Computed values

Formula  Space group  Case  Method  Remark  Result
Sc<sub>4</sub>NS  C2/m  (010)-oriented surface, 5.0 Å thick film  HSE  -  D(E) averaged from about 0.2 eV below to about 0.2 eV above E<sub>F</sub> 0.695 states/eV per atom
Ta<sub>2</sub>Mo<sub>9</sub>  P-1  (001)-oriented surface, 13.6 Å thick film  r2SCAN+SOC  -  D(E) averaged from about 0.2 eV below to about 0.2 eV above E<sub>F</sub> 0.697 states/eV per atom
Ta<sub>2</sub>Pd<sub>3</sub>  I4/mmm  (110)-oriented surface, 7.9 Å thick film  TM  -  D(E) averaged from about 0.2 eV below to about 0.2 eV above E<sub>F</sub> 0.981 states/eV per atom
CoCuSn2  P-6m2  (11-20) surface, 10.0 Å film  HSE12s  -  D(E) averaged from about 0.2 eV below to about 0.2 eV above E<sub>F</sub> 0.269 states/eV per atom; spin polarization ratio near the Fermi energy -11.25 %; maximum site-projected spin moment 2.007 μB
BaMgGa<sub>3</sub>  -  film, in (100) orientation,, ≈14 Å thick, Ga → In substitution at the outermost Ga sites  HSE  -  D(E) averaged from about 0.2 eV below to about 0.2 eV above E<sub>F</sub> 0.390 states/eV per atom
Pt<sub>6</sub>Ni<sub>5</sub>P  Immm  (001)-oriented surface, 17.2 Å thick film  r2SCAN+rVV10  -  D(E) averaged from about 0.2 eV below to about 0.2 eV above E<sub>F</sub> 0.971 states/eV per atom; spin polarization ratio near the Fermi energy -57.67 %; maximum site-projected spin moment 1.032 μB
TaSn2  P6222  (11-20) surface, 6.2 Å film  r²SCAN  -  D(E) averaged from about 0.2 eV below to about 0.2 eV above E<sub>F</sub> 0.870 states/eV per atom
Ni<sub>7</sub>Al<sub>3</sub>  C2/m  (010)-oriented surface, 3.6 Å thick film  GGA-PBEsol  -  D(E) averaged from about 0.2 eV below to about 0.2 eV above E<sub>F</sub> 1.071 states/eV per atom
Rh<sub>3</sub>Sn  P6<sub>3</sub>/mmc  -  r2SCAN+SOC  -  D(E) averaged from about 0.2 eV below to about 0.2 eV above E<sub>F</sub> 0.801 states/eV per atom
Mg<sub>5</sub>In<sub>2</sub>Sn<sub>2</sub>  -  film, in (001) orientation,, thickness: approx. 12 Å, indexing: ordered cell, substitution: Ga for outermost In  GGA-PBEsol  doubtful  D(E) averaged from about 0.2 eV below to about 0.2 eV above E<sub>F</sub> 0.376 states/eV per atom
Ta2TiSiC4  P3m1  -  HSE  -  D(E) averaged from about 0.2 eV below to about 0.2 eV above E<sub>F</sub> 0.353 states/eV per atom
Sr<sub>2</sub>RhGa<sub>6</sub>  P-3m1  (10-10)-oriented surface, 5.2 Å thick film  GGA-PBEsol  -  D(E) averaged from about 0.2 eV below to about 0.2 eV above E<sub>F</sub> 0.432 states/eV per atom
Sr2MgZn  P4/mmm  (110) surface, 8.2 Å film  r²SCAN  doubtful  D(E) averaged from about 0.2 eV below to about 0.2 eV above E<sub>F</sub> 0.959 states/eV per atom
TaMoN  P4/nmm  -  DFT-LDA  -  D(E) averaged from about 0.2 eV below to about 0.2 eV above E<sub>F</sub> 0.273 states/eV per atom
Ag<sub>4</sub>Cu  -  film, in (0001) orientation,, t<sub>film</sub> ≈ 11 Å, surface ∥ parent {111}_cubic, outermost Ag → Au  r²SCAN  -  D(E) averaged from about 0.2 eV below to about 0.2 eV above E<sub>F</sub> 0.276 states/eV per atom
In<sub>3</sub>Se  R-3m  (11-20)-oriented surface, 3.9 Å thick film  vdW-DF3-opt1  -  D(E) averaged from about 0.2 eV below to about 0.2 eV above E<sub>F</sub> 0.345 states/eV per atom